First-principles data

Calculations on cubic spinel cadmium indium oxide ((110) biaxial strain, ε = -3%) with RPBE yield an energy relative to the unstrained cell of 15.85 meV/atom and a mean in-plane stress, positive in tension of -5.657 GPa.
Calculations on fluorite MgF2 (Fm-3m) (-2% uniaxial strain along [110]) with PET-OMAD-S (machine-learned potential) yield an energy relative to the unstrained cell of 0.512 meV/atom and a uniaxial stress, positive in tension of -0.877 GPa.
Calculations on orthorhombic Co₂BaCN (Fmmm) (+3% equibiaxial strain in (001), other strain components zero) with MACE-MPA-0 (machine-learned potential) yield an energy relative to the unstrained cell of 30.16 meV/atom and a mean in-plane stress, positive in tension of 8.852 GPa.
Calculations on WO3 (Pm-3m) (-1% uniaxial strain along [001]) with MACE-MPA-0 (machine-learned potential) yield an energy relative to the unstrained cell of 2.468 meV/atom and a uniaxial stress, positive in tension of -5.575 GPa.
Calculations on rhombohedral ZnSe (zinc monoselenide) (R3m) ((0001) biaxial strain, ε = +1%) with MACE-MPA-0 (machine-learned potential) yield an energy relative to the unstrained cell of 1.758 meV/atom and a mean in-plane stress, positive in tension of 1.167 GPa.
Calculations on FeNi2Ge (P4/mmm) (+2% biaxial strain in the (001) plane, other dimensions held) with SevenNet-0 (machine-learned potential) (remark: not the ground state) yield an energy relative to the unstrained cell of 7.202 meV/atom and a mean in-plane stress, positive in tension of 4.745 GPa.
With SevenNet-l3i5 (machine-learned potential), we obtain for VNbO4 (Cmmm) (+2% biaxial strain in the (010) plane) an energy relative to the unstrained cell of 14.94 meV/atom and a mean in-plane stress, positive in tension of 9.955 GPa.
Calculations on trigonal Zn₇CdS₆Te₂ (P3m1) ((11-20) biaxial strain, ε = +1.5%) with Stillinger-Weber (force field) yield an energy relative to the unstrained cell of 4.711 meV/atom and a mean in-plane stress, positive in tension of 2.154 GPa.